* monoclinic Y₄Ni₂InSi₄ in C2/m, #12: DFT-r2SCAN K0 101 GPa